First-principles data

At the PBEsol at r2SCAN's lattice level, the (N(As) + H(i)) complex in zinc-blende GaAs (space group F-43m) (0 charge state, C_3v configuration) shows a bond length H-N (at the defect, 64-site cell, one k-point) of 1.057 Å.